First-principles data

α-MoO3 [Pnma], F_O, Wyckoff position 4c at (0.09, 0.25, 0.52) by DD-RSH-CAM (remark: further charges may be stable) → ZPL (h⁺ capture at q = 0) 2.88 eV, E_rel (h⁺ capture at q = 0) 0.70 eV, mean phonon energy ħω for hole capture at q = 0 95 meV, S (Huang–Rhys, lower bound) for h⁺ capture at q = 0 7.4, classical nonradiative hole-trapping barrier (defect charge 0 before capture) 1.69 eV, free-to-bound emission peak (radiative hole capture, initial q = 0) 2.18 eV